DFT results

PBEsol run on HfTiNbPd in P4mm, (110) surface, 9.2 Å film finished: surface energy = 2.12 J/m2
r2SCAN+rVV10 run on ruthenium tetracarbonyl in Ibam, B substitutional on C (site 1 of 2), 1 in 16 finished: substitution energy = -0.07 eV
r2SCAN run on La₂RuSi in R3m, neutral B interstitial, 28-atom cell (remark: doubtful: the average over energy may be far from the value at the Fermi level itself, and can even change the other way) finished: density of states within about 0.4 eV of the Fermi level = 0.903 states/eV per atom
r2SCAN+D3(BJ) run on AlSbSe4 in C2/m finished: density of states within about 0.4 eV of the Fermi level = 0.454 states/eV per atom